{"compound": "layer of atomic O on the Rh(111) surface", "system": "O at a coverage of 5.3 × 10¹⁸ atoms m⁻²", "method": "RPBE on rescaled rev-vdW-DF2 geometries", "remark": "the same calculation in rev-vdW-DF2 missed its lab check on pure metals", "mean adsorption energy per O atom (O taken from gaseous H2O minus H2, negative if exothermic) [eV]": 0.69}